Within HSE06 hybrid DFT, O on C's site next to a vacancy of Si in 3C-SiC (space group F-43m) (3C polytype, charge +1, spin 3/2, about C3v symmetry) (remark: such values missed their lab check; a state with opposed spins is lower; not HSE06's ground state; not corrected for spin contamination) is found to have a ZFS parameter D (spin-spin only) of 1432 MHz and a spin-spin ZFS parameter abs(E_SS) of 0.00 MHz.